First-principles data

When interstitial Be at the 30° Shockley partial in Si [Fd-3m] (Burgers vector 1/6⟨112⟩, line along ⟨110⟩, glide plane (111), core structure: glide set, with its core atoms paired along the line, one defect per 15.4 Å of line) is calculated with r2SCAN meta-GGA, the shortest interatomic distance from Be in the bulk crystal (charge state +1) is 2.29 angstrom, the Löwdin partial charge of Be in the bulk for the +1 charge state is 1.52 e and the Hirshfeld magnetic moment of Be in the bulk in charge state +1 is 0.21 μ_B.
When Be_Ga at the Ga core of the 90° Shockley partial dislocation in GaSb [F-43m, cubic] (Burgers vector 1/6⟨112⟩, line along ⟨110⟩, glide plane (111), core structure: glide set, with the double-period reconstruction, one defect per 17.3 Å of line) is calculated with r2SCAN meta-GGA, the nearest-neighbor distance of Be at the dislocation core, charge state -1 is 2.44 angstrom, the net atomic charge of Be at the dislocation core from Löwdin population analysis, charge state -1 is 1.30 e, the lowest-energy site to core center distance (q = -1) is 4.4 angstrom and the ΔV/V (Voronoi) of its most favorable site in the clean core (q = -1) is -3.0 %.